Calculations on SrPdP (I41md) (-1.5% uniaxial strain along [100]) with MS2 yield a density of states within about 0.2 eV of the Fermi energy of 0.411 states/eV per atom, an E(ε) − E(0) of 1.488 meV/atom and a uniaxial stress σ (positive in tension) of -1.320 GPa.

Calculations on AuNi5Sn6 (R-3) ((0001)-plane biaxial strain: -0.75%) with GGA-PBEsol (remark: without LO-TO splitting) yield a highest Γ-point phonon frequency of 255 cm^-1.

With r²SCAN, we obtain for Mo3Ge4Si2 (C222) (on the lattice of Ta3Ge4Si2) (remark: doubtful: the gap is so narrow that the bands may be crossed or inverted) a calculated band gap E_g of 0.03 eV.

Calculations on ordered Sn0.5Ge0.2Si0.3 (Imm2) ((100)-plane biaxial strain: -2.4%) with GGA-PBEsol yield a density of states within about 0.2 eV of the Fermi energy of 0.137 states/eV per atom, an E(ε) − E(0) of 8.308 meV/atom and a mean in-plane stress σ_∥ (positive = tensile) of -1.972 GPa.

With r²SCAN, we obtain for IrMgZn2 (P4/mmm) (remark: without LO-TO splitting) a highest Γ-point phonon frequency of 320 cm^-1.

With GGA-PBEsol, we obtain for CN4Sn2 (Aea2) (remark: without LO-TO splitting) a highest Γ-point phonon frequency of 2157 cm^-1.

Calculations on Ta4WMoCu2 (Amm2) with GGA-PBEsol yield a lowest optical phonon frequency at Γ (imaginary shown as negative) of 99.41 cm^-1, a λ_ep of 0.466 and an electron mean free path (EMFP) at 300 K of 4.172 nm.

Calculations on AuBrCsRb (F-43m) with OFR2 yield a volume per atom of 35.9 Å^3/atom.